compound  space group  system  functional  remark  result
LaYAl2O6  I-42m  -  DFT-PBE  -  directionally averaged hole effective mass (harmonic mean) 1.074 m_0
stannic bromide  P2₁/c  -  r²SCAN+D3(BJ)  doubtful  directionally averaged hole effective mass (harmonic mean) 1.427 m_0
BaZrPb₂O₇  Imma  -  LAK  -  directionally averaged hole effective mass (harmonic mean) 0.997 m_0
ordered Si₀.₅Ge₀.₅  Imm2  (010) plane strained biaxially by +0.5%  DFT-PBEsol  -  directionally averaged hole effective mass (harmonic mean) 0.141 m_0; total energy per atom referenced to zero strain 0.557 meV/atom; half-trace of the in-plane stress tensor (compression negative) 0.915 GPa
MgCdZn2S4  Pm  -  DFT-PBEsol  -  directionally averaged hole effective mass (harmonic mean) 0.427 m_0; arithmetic mean of the Voigt and Reuss shear moduli 23.81 GPa; Hill-averaged Young's modulus 63.88 GPa; ν_VRH 0.342; aggregate compressional wave velocity VP 5.074 km s⁻¹
ordered In₀.₄Al₀.₆P₀.₆As₀.₄  R3m  (0001) plane strained biaxially by +1.6%  RPBE  -  directionally averaged hole effective mass (harmonic mean) 0.219 m_0; total energy per atom referenced to zero strain 5.418 meV/atom; half-trace of the in-plane stress tensor (compression negative) 2.132 GPa
ordered AlSe₀.₅S₀.₅  Pmn2₁  -  DFT (LDA)  -  directionally averaged hole effective mass (harmonic mean) 0.840 m_0
GeSi5N8  R-3m  at 9 GPa  AM05  doubtful  directionally averaged hole effective mass (harmonic mean) 1.013 m_0